{"formula": "amorphous In-Ga-Zn oxide (In:Ga:Zn = 1:1:4)", "case": "H atom (of a hydroxyl; nearest O at 0.987 and 1.90 Å; its O has Ga at 1.92 Å (which has 4 O), Zn at 2.11 Å (5 O), Zn at 2.19 Å (4 O)) at interstitial H (charge -1; as a hydroxyl; nearest metals Ga at 2.5 Å, Zn at 2.6 Å, Zn at 2.6 Å, Zn at 2.9 Å and Ga at 2.9 Å)", "xc": "LAK on r2SCAN geometries", "remark": "such values missed their lab check, which had only other elements; a learned potential made the glass; it may ionize in a larger cell; metals trap two of the electrons, and in HSE06 such forms are almost never as stable as charge +1", "²H quadrupole coupling constant C_Q [MHz]": 0.228, "quadrupolar asymmetry parameter ηQ": 0.04}
{"formula": "a-InGaO (In:Ga = 1:1)", "case": "H atom (of a hydroxyl; nearest O at 0.971 and 2.14 Å; its O has Ga at 2.03 Å (which has 5 O), Ga at 2.10 Å (5 O), In at 2.31 Å (6 O)) at interstitial H (charge +1; as a hydroxyl; nearest metals Ga at 2.5 Å, In at 2.6 Å, Ga at 2.6 Å, Ga at 2.7 Å and In at 2.8 Å)", "xc": "LAK on r2SCAN geometries", "remark": "such values missed their lab check, which had only other elements; a learned potential made the glass; includes a lasting rearrangement of the glass", "²H quadrupole coupling constant C_Q [MHz]": 0.274, "quadrupolar asymmetry parameter ηQ": 0.04}
{"formula": "a-InZnO (In:Zn = 5:1)", "case": "H atom (neighbours Zn at 1.65 Å (which has 3 O), In at 1.90 Å (5 O); nearest O at 2.66 and 2.86 Å) at an O vacancy holding two H (charge 0; as two H on metals; the missing O was bonded to 2 In and 1 Zn; nearest metals Zn at 2.0 Å, In at 2.2 Å, In at 2.5 Å, Zn at 2.7 Å and In at 3.5 Å)", "xc": "HSE06 on r2SCAN geometries", "remark": "such values missed their lab check, which had only other elements; a learned potential made the glass; includes a lasting rearrangement of the glass", "²H quadrupole coupling constant C_Q [MHz]": 0.059, "quadrupolar asymmetry parameter ηQ": 0.51}
{"formula": "a-GaZnO (Ga:Zn = 5:1)", "case": "H atom (of a hydroxyl; nearest O at 0.988 and 1.72 Å; its O has Ga at 1.92 Å (which has 5 O), Ga at 1.94 Å (4 O)) at an O vacancy holding two H (charge +2; as one H on metal and a hydroxyl; the missing O was bonded to 3 Ga; nearest metals Ga at 1.9 Å, Ga at 2.0 Å, Ga at 2.1 Å, Zn at 3.0 Å and Ga at 3.1 Å)", "xc": "LAK on r2SCAN geometries", "remark": "such values missed their lab check, which had only other elements; a learned potential made the glass", "²H quadrupole coupling constant C_Q [MHz]": 0.219, "quadrupolar asymmetry parameter ηQ": 0.11}
{"formula": "InGaZnO4 in the amorphous phase", "case": "H atom (neighbours Zn at 1.58 Å (which has 4 O), Zn at 1.90 Å (4 O); nearest O at 2.32 and 2.70 Å) at an O vacancy with one H 2.7 Å away (charge -1; as H on metal; the missing O was bonded to 1 In and 3 Zn; the metals nearest to the vacant site are In at 1.4 Å, Zn at 2.2 Å, Zn at 2.4 Å, Zn at 3.0 Å and In at 3.2 Å)", "xc": "HSE06 on r2SCAN geometries", "remark": "such values missed their lab check, which had only other elements; a learned potential made the glass; metals trap two of the electrons, and in HSE06 such forms are almost never as stable as charge +1; includes a lasting rearrangement of the glass", "²H quadrupole coupling constant C_Q [MHz]": 0.078, "quadrupolar asymmetry parameter ηQ": 0.14}
{"formula": "amorphous In-Ga-Zn oxide (In:Ga:Zn = 1:3:2)", "case": "H atom (neighbours Zn at 1.62 Å (which has 3 O), Ga at 1.84 Å (3 O); nearest O at 2.48 and 2.67 Å) at an O vacancy holding one H (charge -1; as H on metal; the missing O was bonded to 2 Ga and 1 Zn; nearest metals Ga at 1.5 Å, Ga at 1.7 Å, Zn at 2.3 Å, Ga at 3.2 Å and Ga at 3.3 Å)", "xc": "LAK on r2SCAN geometries", "remark": "such values missed their lab check, which had only other elements; a learned potential made the glass; metals trap two of the electrons, and in HSE06 such forms are almost never as stable as charge +1", "²H quadrupole coupling constant C_Q [MHz]": 0.072, "quadrupolar asymmetry parameter ηQ": 0.21}
{"formula": "amorphous Ga-Zn oxide (Ga:Zn = 1:2)", "case": "H atom (neighbours Zn at 1.65 Å (which has 3 O), Zn at 1.66 Å (3 O); nearest O at 2.86 and 2.92 Å) at an O vacancy holding one H (charge +1; as H on metal; the missing O was bonded to 1 Ga and 3 Zn; nearest metals Zn at 1.8 Å, Zn at 1.9 Å, Zn at 2.8 Å, Ga at 3.0 Å and Zn at 3.2 Å)", "xc": "DFT (r2SCAN)", "remark": "such values missed their lab check, which had only other elements; a learned potential made the glass; includes a lasting rearrangement of the glass; the sign means little, as η is near 1", "²H quadrupole coupling constant C_Q [MHz]": -0.047, "quadrupolar asymmetry parameter ηQ": 0.92}
{"formula": "a-InZnO (In:Zn = 2:1)", "case": "H atom (of a hydroxyl; nearest O at 0.983 and 1.78 Å; its O has In at 2.27 Å (which has 6 O), In at 2.31 Å (4 O), In at 2.32 Å (6 O)) at interstitial H (charge -1; as a hydroxyl; nearest metals Zn at 2.4 Å, In at 2.6 Å, In at 2.7 Å, Zn at 2.8 Å and In at 2.9 Å)", "xc": "DFT (r2SCAN)", "remark": "such values missed their lab check, which had only other elements; a learned potential made the glass; it may ionize in a larger cell; metals trap two of the electrons, and in HSE06 such forms are almost never as stable as charge +1; includes a lasting rearrangement of the glass", "²H quadrupole coupling constant C_Q [MHz]": 0.237, "quadrupolar asymmetry parameter ηQ": 0.06}